Simulation summary

We ran MACE-MPA-0 (machine-learned potential) on Mn2Fe3GaS8 (R-3m) and found that its Hill shear modulus is 32.47 GPa, its isotropic Young's modulus in the Voigt–Reuss–Hill (VRH) scheme is 81.83 GPa, its elastic stiffness constant C11 is 91.93 GPa, its elastic stiffness constant C12 is 32.88 GPa, its elastic stiffness constant C13 is 34.47 GPa and its elastic stiffness constant C33 is 130.5 GPa.
We ran PET-OMAD-S (machine-learned potential) on orthorhombic Hf4TeS (No. 38) and found that its Hill shear modulus is 67.64 GPa, its isotropic Young's modulus in the Voigt–Reuss–Hill (VRH) scheme is 169.8 GPa, its maximum zone-centre phonon frequency ω_max of the modelled cell is 291.9 cm^-1, its total energy with respect to the P-6m2 configuration with 0% unlike-atom pairs is 39.05 meV per atom, its Poisson's ratio (Hill) is 0.255 and its longitudinal acoustic velocity (polycrystalline average) is 4.222 km/s.
We ran PET-OMat-S (machine-learned potential) on PbMnMgF6 (P312) and found that its Hill shear modulus is 25.84 GPa, its isotropic Young's modulus in the Voigt–Reuss–Hill (VRH) scheme is 68.27 GPa, its elastic stiffness constant C11 is 104.9 GPa, its elastic stiffness constant C12 is 52.75 GPa, its elastic stiffness constant C13 is 49.20 GPa and its elastic stiffness constant C33 is 72.44 GPa.
When orthorhombic TiTe3Se (No. 40) (in the unit cell of HfTe3Se) is calculated with SevenNet-l3i5 (machine-learned potential), the Hill shear modulus is 7.32 GPa, the isotropic Young's modulus in the Voigt–Reuss–Hill (VRH) scheme is 18.23 GPa, the Poisson's ratio (Hill) is 0.246, the longitudinal acoustic velocity (polycrystalline average) is 2.000 km/s, the vt (polycrystal) is 1.161 km/s and the elastic Debye temperature θD is 121.9 K.
When monoclinic Sn3ZrS4Se4 (No. 10) is calculated with PET-MAD-S 1.6+D3(BJ) (machine-learned potential), the Hill shear modulus is 19.80 GPa, the isotropic Young's modulus in the Voigt–Reuss–Hill (VRH) scheme is 50.01 GPa and the Poisson's ratio (Hill) is 0.263.
We ran PET-OMat-S (machine-learned potential) on Ti2Fe2Rh2GaAl (P-4m2) and found that its Hill shear modulus is 105.5 GPa, its isotropic Young's modulus in the Voigt–Reuss–Hill (VRH) scheme is 266.7 GPa, its elastic stiffness constant C11 is 328.1 GPa, its elastic stiffness constant C12 is 119.4 GPa, its elastic stiffness constant C13 is 116.8 GPa and its elastic stiffness constant C33 is 330.6 GPa.
When tetragonal LaNiGeN (No. 129) is calculated with PET-OMat-S (machine-learned potential), the Hill shear modulus is 54.79 GPa, the isotropic Young's modulus in the Voigt–Reuss–Hill (VRH) scheme is 143.2 GPa, the elastic stiffness constant C11 is 167.4 GPa, the elastic stiffness constant C12 is 83.37 GPa, the elastic stiffness constant C13 is 99.04 GPa and the elastic stiffness constant C33 is 233.1 GPa.
When trigonal BaCaAu2As2 (No. 164) is calculated with PET-OMat-S (machine-learned potential), the Hill shear modulus is 28.81 GPa, the isotropic Young's modulus in the Voigt–Reuss–Hill (VRH) scheme is 74.00 GPa, the elastic stiffness constant C11 is 126.7 GPa, the elastic stiffness constant C12 is 52.53 GPa, the elastic stiffness constant C13 is 30.55 GPa and the elastic stiffness constant C33 is 67.84 GPa.
When tetragonal Zn4SSeTe2 (No. 115) is calculated with Stillinger-Weber (force field), the Hill shear modulus is 32.82 GPa, the isotropic Young's modulus in the Voigt–Reuss–Hill (VRH) scheme is 86.87 GPa, the elastic stiffness constant C11 is 142.2 GPa, the elastic stiffness constant C12 is 52.81 GPa, the elastic stiffness constant C13 is 62.54 GPa and the elastic stiffness constant C33 is 103.2 GPa.
We ran PET-OMAD-S (machine-learned potential) on orthorhombic Cd6SSe2Te3 (No. 25) and found that its Hill shear modulus is 13.79 GPa, its isotropic Young's modulus in the Voigt–Reuss–Hill (VRH) scheme is 37.61 GPa, its Poisson's ratio (Hill) is 0.364, its longitudinal acoustic velocity (polycrystalline average) is 3.373 km/s, its vt (polycrystal) is 1.560 km/s and its elastic Debye temperature θD is 167.5 K.
We ran PET-OMAD-S (machine-learned potential) on GeSi4C2 (R3m) and found that its Hill shear modulus is 70.79 GPa, its isotropic Young's modulus in the Voigt–Reuss–Hill (VRH) scheme is 177.7 GPa, its elastic stiffness constant C11 is 193.7 GPa, its elastic stiffness constant C12 is 56.00 GPa, its elastic stiffness constant C13 is 81.68 GPa and its elastic stiffness constant C33 is 292.0 GPa.
We ran DFT-r2SCAN on orthorhombic Ga2AlP3 (No. 21) and found that its Hill shear modulus is 55.64 GPa, its isotropic Young's modulus in the Voigt–Reuss–Hill (VRH) scheme is 138.1 GPa, its Poisson's ratio (Hill) is 0.241, its empirically estimated Vickers hardness is 8.402 GPa and its longitudinal acoustic velocity (polycrystalline average) is 6.795 km/s.